Computed values

[optB88-vdW on rev-vdW-DF2 geometries] unmodified RuAl (110) surface, ordered monolayer of the alkyne C8H6 (R-C≡CH → RCC* + ½ H2, R = phenyl), surface density 3.99 molecules per nm², 2 in each cell (remark: not checked against measurements; r2SCAN+rVV10's magnetism here may be an artefact): ΔE_rxn per molecule (vs uncoated surface + gas, negative if favourable) = -2.55 eV
[BEEF-vdW on rev-vdW-DF2 geometries] bare GaN(10-10), ordered monolayer of the carboxylic acid C7H5F9O2 (R-COOH → RCOO* + H*, R = 1H,1H,2H,2H-perfluorohexyl, H* on a surface anion), 3.04 molecules per nm², 1 per cell (remark: not checked against measurements): ΔE_rxn per molecule (vs uncoated surface + gas, negative if favourable) = -3.77 eV
[r²SCAN+rVV10 on rev-vdW-DF2 geometries] bare Ta(110), ordered monolayer of the phosphonic acid C6H7O3P (R-PO(OH)2 → RPO3H* + ½ H2, R = phenyl), 4.35 molecules per nm², 2 per cell (remark: not checked against measurements; a ring has leant over, and binds through its carbons; a proton has passed between the heads, so the equation gives their average form): ΔE_rxn per molecule (vs uncoated surface + gas, negative if favourable) = -4.08 eV
[rev-vdW-DF2] unmodified RuO2 (110) surface, ordered monolayer of the sulfonic acid C6H6O3S (R-SO3H → RSO3* + H*, R = phenyl, H* on a surface anion), surface density 2.55 molecules per nm², 1 in each cell (remark: not checked against measurements; r2SCAN+rVV10's magnetism here may be an artefact; without spin, though the layer may be magnetic): ΔE_rxn per molecule (vs uncoated surface + gas, negative if favourable) = -3.34 eV, energy change per unit area on reaction of the gas with the uncoated surface (negative if energy is released) = -8.5 eV/nm²
[optB88-vdW on rev-vdW-DF2 geometries] pristine (100) facet of Cu, ordered monolayer of the phosphonic acid C11H26NO3P (R-PO(OH)2 → RPO3H* + ½ H2, R = 11-aminoundecyl), surface density 5.26 molecules per nm², 2 in each cell (remark: not checked against measurements; a proton has passed between the heads, so the equation gives their average form): ΔE_rxn per molecule (vs uncoated surface + gas, negative if favourable) = -3.21 eV
[BEEF-vdW on rev-vdW-DF2 geometries] unmodified MgO (100) surface, ordered monolayer of the carboxylic acid C5H10O2 (R-COOH → RCOO* + H*, R = butyl, H* on a surface anion), surface density 3.79 molecules per nm², 1 in each cell (remark: not checked against measurements): ΔE_rxn per molecule (vs uncoated surface + gas, negative if favourable) = -1.38 eV
[rev-vdW-DF2] unpassivated (0001) face of hexagonal La2O3, ordered monolayer of the thiol C4H10S (R-SH → RS* + H*, R = butyl, H* on a surface anion), surface density 3.74 molecules per nm², 2 in each cell (remark: not checked against measurements; includes a rearrangement of the surface): ΔE_rxn per molecule (vs uncoated surface + gas, negative if favourable) = -1.63 eV, energy change per unit area on reaction of the gas with the uncoated surface (negative if energy is released) = -6.1 eV/nm²
[r²SCAN+rVV10 on rev-vdW-DF2 geometries] 4H-SiC(0001), with one OH on each top Si atom, ordered monolayer of the aminosilane C15H36N2Si (O-H* + R-SiMe2(NMe2) → O-SiMe2R* + HNMe2, R = 11-aminoundecyl), 2.04 molecules per nm², 1 per cell (remark: not checked against measurements; on the hexagonally stacked one of this polytype's two terraces): ΔE_rxn per molecule (vs uncoated surface + gas, negative if favourable) = -1.20 eV